DFT results

monoclinic ZrO2 of space group P21/c doped with La (6.25% of cation sites) and Ce (3.12% of cation sites), compensated by vacancies on 1.56% of O sites, cell and ions relaxed to zero stress, single Zr29La2CeO63 SQS cell by r2SCAN+rVV10 (remark: not checked against measurements) -> mean high-frequency relative permittivity 4.95
bare Mo(110), MoCl5 adsorbed on a full inhibitor layer of 1,2,4-triazole (bound by triazole → C2H3N3*; 2.6 per nm²), 1.54 nm² cell by transition-state theory on r2SCAN+rVV10 (remark: not checked against measurements; with estimated vibrations) -> activation energy for molecular desorption from the Arrhenius equation at 400 °C 2.69 eV, log10(A_des / s⁻¹) for molecular desorption at 400 °C 18.1, log10[k_des,mol (s⁻¹)] at 250 °C -7.9, log10[k_des,mol (s⁻¹)] at 400 °C -2.1, log10[k_des,mol (s⁻¹)] at 550 °C 1.6